When a P atom (bonded to 3 O and C) of intact adsorbed BuPO3H2 on Ru(0001), with a quarter layer of O in hcp hollows (2×2) (coverage 0.57 per nm²) is calculated with RPBE ΔSCF on r²SCAN+rVV10 geometries (remark: not checked against measurements), the core-level P 2p3/2 binding-energy shift (relative to P bonded to 3 O and C in gaseous BuPO3H2, after adding the adsorbate-free surface's work function) is -0.68 eV.